Computed values

## Ni₆ZnSn (P-6m2, #187), neutral zinc-on-nickel antisite defect (ZnNi) (site 2 of 2), 24-site supercell
DFT-PBEsol results
density of states within about 0.4 eV of the Fermi energy: 1.089 states/eV per atom
maximum atom-resolved spin moment: 0.000 μ_B

## ordered Ta₀.₅Nb₀.₅Mo₃ (P4/mmm, #123), neutral niobium-on-molybdenum antisite defect (NbMo) (site 3 of 3), 32-site supercell, all Δμ = 0 relative to the elemental phases
PET-MAD-S 1.6 (machine-learned potential) results
defect formation energy: 0.13 eV

## Ti₂Mn₂Ir₂GaSi (P-4m2, #115), tin substituting for silicon (SnSi), substitution level 1/4
DFT-PBEsol results
substitution energy: 1.66 eV

## YIr2 (P63/mmc), Ta substituting for Y, 25% Ta
HSE12 results
density of states within about 0.4 eV of the Fermi energy: 0.353 states/eV per atom

## Sc₃CoGa₃Sn₂ (P-62m, #189)
DFT-r2SCAN results
E_form: -0.56 eV per atom

## Pt₅In (P-62m, #189)
AM05 results
density of states within about 0.4 eV of the Fermi energy: 0.998 states/eV per atom

## ordered KTe₀.₅Se₁.₅ (P2₁/c, #14), antimony substituting for selenium (SbSe) (site 3 of 3), substitution level 1/12
DFT-r2SCAN results
substitution energy: 0.83 eV

## WSSe (Pnma, #62), 2D sheet, N = 3 layers
HSE06+D3(BJ) results
ionization potential (IP): 5.37 eV

## SrCoRh4P2 (Immm)
DFT-r2SCAN results
density of states within about 0.4 eV of the Fermi energy: 0.657 states/eV per atom
isotropic shear modulus μ (Hill approximation): 67.23 GPa
VRH Young's modulus: 178.2 GPa
mixing enthalpy with respect to Immm SrRh₅P₂ and Immm SrCo₅P₂: -1.916 meV/atom
Poisson's ratio (Hill): 0.326
polycrystalline longitudinal elastic wave velocity vl: 5.525 km s⁻¹

## La₂PtAuZn₄ (Amm2, #38), neutral platinum-on-lanthanum antisite defect (PtLa) (next to 3 Au and 10 Zn), 32-site supercell
DFT-PBEsol results
density of states within about 0.4 eV of the Fermi energy: 0.526 states/eV per atom

## V3MnO8 (C2), neutral V vacancy (site 2 of 2), 24-atom cell
HISS results
remark: not the ground state
total spin moment per cell: 7 μ_B
maximum atom-resolved spin moment: 2.644 μ_B

## HfIrCuAl(110) surface (F-43m, #216), 8.8 Å slab
DFT-PBEsol results
surface energy: 1.87 J m-2

## Y3AuZn2 (P4/mmm)
DFT (LDA) results
density of states within about 0.4 eV of the Fermi energy: 0.806 states/eV per atom

## Mg₂Cd₄Se₂S₃Te (Cm, #8)
PET-OMAD-S (machine-learned potential) results
average volume per atom: 26.7 Å³/atom

## RbScS₂, (11-20)-oriented film, ~10 Å thick, outermost Rb replaced by K
HISS results
calculated direct gap Eg,dir: 3.172 eV

## Pd₆CuAl₂(100) surface (Fmmm, #69), 6.0 Å slab
DFT-PBEsol results
surface energy: 1.80 J m-2

## Ti₂W₂C₃ (R3m, #160), hafnium substituting for titanium (HfTi) (3-fold site), substitution level 1/8
DFT-HSE06 results
density of states within about 0.4 eV of the Fermi energy: 0.297 states/eV per atom

## AgAuPdSn (P3m1), (11-20) surface, 7.7 Å film
HSE03 results
work function Φ: 4.32 eV

## K₂LiScCl₆(100) surface (I4/m, #87), 3.4 Å slab
HISS results
remark: doubtful: it includes the strain energy of another functional's geometry
surface energy: 0.33 J m-2

## KAg2AlF6 (R-3), Ca substituting for K, 1 in 4
BEEF-vdW results
remark: doubtful: it includes the strain energy of another functional's geometry
substitution energy: -1.53 eV

## ZrCr₂Al₄ (I4/mmm, #139)
r2SCAN-L results
remark: doubtful: it includes the strain energy of another functional's geometry
E_form: -0.28 eV per atom

## TaSn₃SSe₇ (Pm, #6), 2D sheet, 1 monolayer
HSE06+D3(BJ) results
calculated Eg: 0.00 eV

## Zr₂MgTi₅Ru₄ (Imma, #74), well-separated dopants
DFT-HSE06 results
density of states within about 0.4 eV of the Fermi energy: 0.500 states/eV per atom

## WCr₅ (P-1, #2)
WC results
density of states within about 0.4 eV of the Fermi energy: 0.781 states/eV per atom

## K₄ZnSb₂(11-20) surface (R-3m, #166), 14.8 Å slab
DFT-PBEsol results
electron affinity χ: 2.51 eV

## Sc₄ZrAg₃ (P4/mmm, #123)
DFT-PBEsol results
density of states within about 0.4 eV of the Fermi energy: 1.091 states/eV per atom

## Nb₂WS₄Se₂ (Cm, #8)
HSE06+D3(BJ) results
density of states within about 0.2 eV of the Fermi energy: 0.483 states/eV per atom

## In₂SbSe (P4/mmm, #123)
DFT-HSE06 results
remark: doubtful: it includes the strain energy of another functional's geometry
E_form: -0.29 eV per atom

## Cs₂Sr₂AsBi (P4mm, #99), neutral arsenic interstitial (Asᵢ), 24-site supercell
DFT-HSE06 results
calculated widest band gap in the vicinity of the Fermi level: 0.647 eV
calculated energy gap between occupied and unoccupied states: 0.647 eV
total spin moment per cell: 1 μ_B
maximum atom-resolved spin moment: 0.226 μ_B

## LiBC₄N₄ (P-43m, #215)
DFT-r2SCAN results
unit cell dimension a: 5.490 Å
experimental value: a = 5.481 Å (cubic)

## AgAsO₃ (C2/m, #12)
DFT-r2SCAN results
remark: doubtful
hole effective mass mh* harmonically averaged over directions: 0.926 m_0

## Ca9In4N (P-1), neutral Ca vacancy (13-fold site), 28-atom cell, from the pure elements
DFT-r2SCAN results
defect formation energy: 1.71 eV